| formula | case | method | remark | initial-state oxygen 1s core-electron binding energy minus its mean value in the film without defects [eV] | initial-state O 1s core-level binding energy shift relative to the same atom in the defect-free structure [eV] |
|---|---|---|---|---|---|
| amorphous InGaZnO$_4$ quenched at 3 K/ps | O atom (bonded to 2 Ga and 2 Zn; 3.33 Å from the defect) at an O vacancy holding one H (charge -1; as H on metal; the missing O was bonded to 1 In and 2 Ga; nearest metals Ga at 1.6 Å, In at 1.6 Å, Ga at 2.2 Å, In at 3.1 Å and Ga at 3.6 Å) | r²SCAN | not checked against measurements; a learned potential made the glass; metals trap two of the electrons, and in HSE06 such forms are almost never as stable as charge +1; without the cell's charged background, about 0.2 eV higher per unit of positive charge; with the core hole its sign may differ | 0.49 | -0.34 |
| amorphous oxide with a metal composition of In:Ga:Zn = 1:1:4 | O atom (bonded to 1 In and 2 Zn; 3.69 Å from the defect) at interstitial H (charge -1; as a hydroxyl; nearest metals Zn at 2.4 Å, Zn at 2.4 Å, Ga at 3.1 Å, In at 3.4 Å and Ga at 3.4 Å) | r²SCAN | not checked against measurements; a learned potential made the glass; metals trap two of the electrons, and in HSE06 such forms are almost never as stable as charge +1; without the cell's charged background, about 0.2 eV higher per unit of positive charge; with the core hole its sign may differ | -0.71 | -0.16 |
| amorphous In$_2$O$_3$ | O atom (bonded to 4 In; 3.13 Å from the defect) at an O vacancy holding two H (charge 0; as two H on metals; the missing O was bonded to 4 In; nearest metals In at 2.0 Å, In at 2.1 Å, In at 2.9 Å, In at 3.2 Å and In at 3.6 Å) | r²SCAN | not checked against measurements; a learned potential made the glass; the structure isn't a minimum in HSE06; with the core hole its sign may differ | 0.28 | -0.07 |
| amorphous oxide with a metal composition of In:Ga:Zn = 3:1:2 | O atom (bonded to 1 In and 3 Zn; 3.09 Å from the defect) at an O vacancy (charge +2; the missing O was bonded to 1 In, 1 Ga and 2 Zn; nearest metals Ga at 1.9 Å, In at 2.4 Å, Zn at 2.4 Å, Zn at 2.9 Å and Zn at 3.0 Å) | r²SCAN | not checked against measurements; a learned potential made the glass; includes a lasting rearrangement of the glass; without the cell's charged background, about 0.2 eV higher per unit of positive charge; with the core hole its sign may differ | 0.34 | 0.17 |